According to SG4, a (100)-oriented surface of PbFCl-type YSF (14.9 Å thick) has an ionization potential (IP) of 5.43 eV. At the PBEsol level, a (100)-oriented surface of Cs<sub>2</sub>PbBr<sub>4</sub> [#12] (18.7 Å thick) shows an ionization potential (IP) of 5.29 eV. At the r²SCAN level, a (001)-oriented surface of CoGeTe [#61] (5.5 Å thick) shows an ionization potential (IP) of 5.12 eV. At the HISS level, a (001)-oriented surface of orthorhombic CaPbO<sub>3</sub> (5.7 Å thick) shows an ionization potential (IP) of 6.65 eV. According to HSE06, a 2D sheet of Cu<sub>2</sub>ZrS<sub>3</sub> has an ionization potential (IP) of 5.98 eV. At the LDA level, a (100)-oriented surface of Zn<sub>5</sub>SeTe<sub>4</sub> [#119] (4.2 Å thick) shows an ionization potential (IP) of 5.57 eV. According to PBEsol+D3(BJ), a (010)-oriented surface of CdHgZn<sub>3</sub>Te<sub>5</sub> [#8] (4.4 Å thick) has an ionization potential (IP) of 5.30 eV. At the r²SCAN+rVV10 level, a 2D sheet of WMoS<sub>2</sub>Te<sub>2</sub> [#6] (3-layer) (remark: doubtful) shows an ionization potential (IP) of 5.11 eV. At the r²SCAN level, the (001) surface of LaVO4 [I41/a] (11.9 Å film) shows an ionization potential (IP) of 7.06 eV. According to HSE06, a (100)-oriented surface of layered perovskite Sr<sub>2</sub>TiO<sub>4</sub> (3.9 Å thick) has an ionization potential (IP) of 5.02 eV. According to HSE06, the (100) surface of FrAsSe3 [P21] (4.9 Å film) has an ionization potential (IP) of 4.76 eV. According to PBEsol, a neutral tellurium vacancy in a sheet of InSiTe<sub>3</sub> (30-atom simulation cell) (remark: doubtful) has an ionization potential (IP) of 5.21 eV. According to r²SCAN, a 2D sheet of HfSeTe [#8] (2-layer) has an ionization potential (IP) of 4.92 eV. At the r²SCAN level, a slab cut parallel to the (100) plane of Ba<sub>2</sub>MgF<sub>6</sub> (about 8 Å thick, orientation given in the ordered crystal's axes, with hydrogen in place of the outermost fluorine) shows an ionization potential (IP) of 4.94 eV. At the r²SCAN level, the (100) surface of AgInSe2 [Pna21] (3.7 Å film) shows an ionization potential (IP) of 5.88 eV. At the PBEsol level, the (100) surface of RbCuO2 [Cmcm] (9.7 Å film) shows an ionization potential (IP) of 3.46 eV. According to mTASK, a (10-11)-oriented surface of A-type La<sub>2</sub>O<sub>3</sub> (11.8 Å thick) has an ionization potential (IP) of 1.63 eV. According to HSE06, a (010)-oriented surface of Ag<sub>2</sub>CdGeSeTe<sub>3</sub> [#8] (13.3 Å thick) has an ionization potential (IP) of 5.61 eV. According to HLE17, a (10-10)-oriented surface of SrCa<sub>2</sub>O<sub>3</sub> [#164] (9.0 Å thick) has an ionization potential (IP) of 3.69 eV. At the HSE06 level, a (11-20)-oriented surface of CaCuSb [#194] (8.8 Å thick) (remark: doubtful: this k-mesh is coarse for a metal) shows an ionization potential (IP) of 4.24 eV. According to HISS+SOC, a (100)-oriented surface of BaCaSi [#62] (12.7 Å thick) has an ionization potential (IP) of 3.82 eV. At the PBEsol+D3(BJ) level, a (100)-oriented surface of BiGaO<sub>3</sub> [#62] (8.4 Å thick) shows an ionization potential (IP) of 5.63 eV. At the PBEsol level, the (010) surface of Y2ScAlO6 [P21/c] (5.5 Å film) shows an ionization potential (IP) of 5.83 eV. At the PBEsol level, a (110)-oriented surface of CuBiSF<sub>2</sub> [#63] (3.7 Å thick) shows an ionization potential (IP) of 5.66 eV.